First-principles data

We ran r2SCAN+U on Cu3F11Rb2Sb [Cm] and found that its crystallographic density D_x is 4.23 g cm⁻³.
We ran r2SCAN+rVV10 on HgBeSe2 (mercury beryllium selenide) [P4_2/m] and found that its crystallographic density D_x is 5.68 g cm⁻³, its signed distance to the hull of all other phases (positive above) is 112 meV atom⁻¹ and its atomization energy per atom is 2.99 eV/atom.